DFT results

| Compound | Space group | System | Theory | Remark | Result |
|---|---|---|---|---|---|
| ordered Hf0.5Zr0.5O2 | Pc, monoclinic | N atom occupying an O lattice site (N(O)), polar orthorhombic phase, Hf and Zr in alternate (001) planes, charge 0, spin 1/2, on the O site with 2 Hf and 1 Zr at a mean 2.11 Å, about C1 symmetry, nucleus: O with 2 Hf at 2.13 to 2.26 Å and 2 Zr at 2.13 to 2.28 Å, 2.84 Å from the atom with the most spin | r2SCAN on HSE06 geometries | this charge is never the stable one; in a test radical the isotropic part was over 25% off the all-electron value | isotropic ¹⁷O hyperfine coupling a -8.05 MHz; axial ¹⁷O hyperfine coupling b (A∥ = a + 2b) -4.33 MHz |
| HfO2 | Pca21 | Si on Hf's site, charge -1, spin 1/2, about C1 symmetry, nucleus: O with 3 Hf at 2.06 to 2.12 Å, 2.79 Å from the atom with the most spin | r2SCAN on HSE06 geometries | the electron may be partly the host's own; in a test radical the isotropic part was over 25% off the all-electron value | isotropic ¹⁷O hyperfine coupling a -26.5 MHz; axial ¹⁷O hyperfine coupling b (A∥ = a + 2b) -3.60 MHz |
| hafnon (hafnium(IV) silicate) | - | H in an interstitial position next to a N atom occupying an O lattice site (H(i)–N(O)), charge +1, spin 1/2, about C1 symmetry, nucleus: O with 1 Si at 1.63 Å and 2 Hf at 2.14 to 2.30 Å, 2.5 Å from the atom with the most spin | HSE06 hybrid DFT | this charge is never the stable one | isotropic ¹⁷O hyperfine coupling a -21.4 MHz; axial ¹⁷O hyperfine coupling b (A∥ = a + 2b) -15.0 MHz; quadrupole coupling eQVzz/h of ¹⁷O -2.34 MHz; field-gradient asymmetry η 0.78; net spin on the atom (in its Voronoi cell) 0.085 electrons; net s spin on the atom (in its PAW sphere) 0.003 electrons |
| α-Al2O3 | R-3c | vacancy of O next to interstitial H, charge 0, spin 1/2, about C1 symmetry, nucleus: O with 4 Al at 1.80 to 2.02 Å, 2.02 Å from the atom with the most spin | HSE06 hybrid DFT | this charge is never the stable one | isotropic ¹⁷O hyperfine coupling a -130 MHz; axial ¹⁷O hyperfine coupling b (A∥ = a + 2b) -10.8 MHz; quadrupole coupling eQVzz/h of ¹⁷O 2.10 MHz; field-gradient asymmetry η 0.22; net spin on the atom (in its Voronoi cell) 0.082 electrons; net s spin on the atom (in its PAW sphere) 0.014 electrons |
| β-Si3N4 | P63/m | vacancy of Si next to interstitial O, charge -3, spin 1/2, about Cs symmetry, nucleus: O with 1 N at 1.33 Å, part of the defect and with the most spin | PBEsol on HSE06 geometries | - | isotropic ¹⁷O hyperfine coupling a -30.2 MHz; axial ¹⁷O hyperfine coupling b (A∥ = a + 2b) -84.6 MHz; quadrupole coupling eQVzz/h of ¹⁷O 13.9 MHz; net spin on the atom (in its Voronoi cell) 0.507 electrons |
| monoclinic zirconium(IV) oxide | P21/c, monoclinic | Fe atom occupying a Zr lattice site (Fe(Zr)), charge +2, spin 3, about C1 symmetry, nucleus: O with 1 Fe at 1.94 Å and 3 Zr at 2.26 to 2.73 Å, 1.94 Å from the atom with the most spin | r2SCAN on HSE06 geometries | in a test radical the isotropic part was over 25% off the all-electron value | isotropic ¹⁷O hyperfine coupling a -8.15 MHz; axial ¹⁷O hyperfine coupling b (A∥ = a + 2b) -3.48 MHz |
| rutile (titanium(IV) oxide) | - | O vacancy (V(O)), charge 0, spin 1, about C1 symmetry, nucleus: O with 3 Ti at 1.87 to 2.03 Å, 2.03 Å from the atom with the most spin, the higher in isotropic coupling's size of 2 such | r2SCAN on HSE06 geometries | in a test radical the isotropic part was over 25% off the all-electron value | isotropic ¹⁷O hyperfine coupling a 1.91 MHz; axial ¹⁷O hyperfine coupling b (A∥ = a + 2b) -0.92 MHz |
| alpha-quartz silicon(IV) oxide | - | F atom occupying an O lattice site next to an Al atom occupying a Si lattice site (F(O)–Al(Si)), charge -1, spin 1/2, about C1 symmetry, nucleus: O with 2 Si at 1.60 to 1.65 Å, 1.65 Å from the atom with the most spin | DD-PBE0 on HSE06 geometries | this charge is never the stable one | isotropic ¹⁷O hyperfine coupling a -57.7 MHz; axial ¹⁷O hyperfine coupling b (A∥ = a + 2b) -3.46 MHz; quadrupole coupling eQVzz/h of ¹⁷O -5.84 MHz; net spin on the atom (in its Voronoi cell) 0.026 electrons |
| bixbyite diindium trioxide | Ia-3, cubic | Si atom occupying an In lattice site next to a N atom occupying an O lattice site (Si(In)–N(O)), charge +3, spin 1/2, on the In site with 6 O at a mean 2.19 Å, about C1 symmetry, nucleus: O with 1 N at 1.36 Å and 2 In at 2.31 to 2.35 Å, 1.36 Å from the atom with the most spin | HSE06 hybrid DFT | - | isotropic ¹⁷O hyperfine coupling a -21.4 MHz; axial ¹⁷O hyperfine coupling b (A∥ = a + 2b) -35.5 MHz; quadrupole coupling eQVzz/h of ¹⁷O -11.4 MHz; field-gradient asymmetry η 0.75; net spin on the atom (in its Voronoi cell) 0.196 electrons; net s spin on the atom (in its PAW sphere) 0.004 electrons |
| α-quartz germanium(IV) oxide | - | N atom occupying an O lattice site (N(O)), charge +1, spin 1, about C1 symmetry, nucleus: O with 2 Ge at 1.73 to 1.76 Å, 2.65 Å from the atom with the most spin | r2SCAN on HSE06 geometries | a lower, rearranged state exists; in a test radical the isotropic part was over 25% off the all-electron value | isotropic ¹⁷O hyperfine coupling a -11.5 MHz; axial ¹⁷O hyperfine coupling b (A∥ = a + 2b) -3.89 MHz |
| indium gallium zinc oxide (InGaZnO4) | P2/m, monoclinic | Ga vacancy next to a W atom occupying an In lattice site (V(Ga)–W(In)), Ga and Zn ordered in rows, charge +1, spin 1/2, on the In site with 6 O at a mean 2.19 Å, about C1 symmetry, nucleus: O with 2 Ga at 1.90 to 1.91 Å and 1 Zn at 2.00 Å, 2.61 Å from the atom with the most spin | HSE06 hybrid DFT | not fully relaxed | isotropic ¹⁷O hyperfine coupling a -5.77 MHz; axial ¹⁷O hyperfine coupling b (A∥ = a + 2b) -6.04 MHz; quadrupole coupling eQVzz/h of ¹⁷O 4.90 MHz; field-gradient asymmetry η 0.58; net spin on the atom (in its Voronoi cell) 0.030 electrons; net s spin on the atom (in its PAW sphere) 0.001 electrons |
| beta-gallium sesquioxide | C2/m, monoclinic | Ga vacancy (V(Ga)), charge +2, spin 3/2, on the Ga site with 4 O at a mean 1.84 Å, about C1 symmetry, nucleus: O with 2 Ga at 1.98 to 2.00 Å, with the most spin | PBEsol on HSE06 geometries | a lower, rearranged state exists; the state is in doubt; the ground state is unsure | isotropic ¹⁷O hyperfine coupling a -8.81 MHz; axial ¹⁷O hyperfine coupling b (A∥ = a + 2b) -38.1 MHz; quadrupole coupling eQVzz/h of ¹⁷O -11.6 MHz; net spin on the atom (in its Voronoi cell) 0.817 electrons |
| wurtzite ZnO | P63mc | N on O's site next to a vacancy of Zn, charge 0, spin 1/2, about C1 symmetry, nucleus: O with 1 N at 1.37 Å and 2 Zn at 2.06 to 2.07 Å, part of the defect, 1.37 Å from the atom with the most spin | HSE06 hybrid DFT | this charge is never the stable one | isotropic ¹⁷O hyperfine coupling a -33.4 MHz; axial ¹⁷O hyperfine coupling b (A∥ = a + 2b) -40.2 MHz; quadrupole coupling eQVzz/h of ¹⁷O -11.4 MHz; field-gradient asymmetry η 0.22; net spin on the atom (in its Voronoi cell) 0.220 electrons; net s spin on the atom (in its PAW sphere) 0.005 electrons |
| MgO | Fm-3m | B on Mg's site, charge 0, spin 1/2, about C3v symmetry, nucleus: O with 5 Mg at 1.96 to 2.06 Å, 2.76 Å from the atom with the most spin, mean of 3 alike | DD-PBE0 on HSE06 geometries | - | isotropic ¹⁷O hyperfine coupling a -41.1 MHz; axial ¹⁷O hyperfine coupling b (A∥ = a + 2b) -4.75 MHz; quadrupole coupling eQVzz/h of ¹⁷O 1.61 MHz; net spin on the atom (in its Voronoi cell) 0.041 electrons |
| tetragonal SrTiO3 | I4/mcm | Al on Ti's site, charge 0, spin 1/2, about C1 symmetry, nucleus: O with 1 Al at 1.90 Å, 1 Ti at 1.96 Å and 4 Sr at 2.75 to 2.78 Å, 2.61 Å from the atom with the most spin | r2SCAN on HSE06 geometries | this charge is never the stable one; some of the distortion may be the host's own; in a test radical the isotropic part was over 25% off the all-electron value | isotropic ¹⁷O hyperfine coupling a -18.2 MHz; axial ¹⁷O hyperfine coupling b (A∥ = a + 2b) -18.9 MHz |
| A-type lanthanum sesquioxide | - | O vacancy (V(O)), charge -2, spin 1, on the O site with 4 La at a mean 2.39 Å, about C3v symmetry, nucleus: O with 6 La at 2.64 to 2.84 Å, 5.19 Å from the atom with the most spin, mean of 3 alike | r2SCAN on HSE06 geometries | in a test radical the isotropic part was over 25% off the all-electron value | isotropic ¹⁷O hyperfine coupling a 1.97 MHz; axial ¹⁷O hyperfine coupling b (A∥ = a + 2b) 0.49 MHz |
| sinoite (disilicon dinitride oxide) | - | C atom occupying a N lattice site (C(N)), charge 0, spin 1/2, about C1 symmetry, nucleus: O with 2 Si at 1.62 to 1.63 Å, 2.82 Å from the atom with the most spin | DD-PBE0 on HSE06 geometries | - | isotropic ¹⁷O hyperfine coupling a -6.18 MHz; axial ¹⁷O hyperfine coupling b (A∥ = a + 2b) -3.27 MHz; quadrupole coupling eQVzz/h of ¹⁷O -5.22 MHz; net spin on the atom (in its Voronoi cell) 0.019 electrons |
| rutile tin(IV) oxide | - | Sn vacancy (V(Sn)), charge -2, spin 1, about Ci symmetry, nucleus: O with 2 Sn at 2.07 to 2.10 Å, with the most spin, mean of 2 alike | PBEsol on HSE06 geometries | this charge is never the stable one | isotropic ¹⁷O hyperfine coupling a -11.6 MHz; axial ¹⁷O hyperfine coupling b (A∥ = a + 2b) -47.7 MHz; quadrupole coupling eQVzz/h of ¹⁷O -8.35 MHz; net spin on the atom (in its Voronoi cell) 0.662 electrons |